[DFT (r2SCAN)] Ba2MoO5 (barium molybdenum oxide) (space group P1): total (electronic + ionic) dielectric constant = 9.9
[DFT (r2SCAN)] CsVO3 (cesium vanadium oxide) (space group Pbcm): total (electronic + ionic) dielectric constant = 7.3